1. monoclinic HfO$_{2}$ [P2$_{1}$/c], Sr$_\text{Hf}$-Sn$_\text{Hf}$ pair: HSE06 E$_{b}$ (Fermi energy at mid-gap, positive = bound) 0.20 eV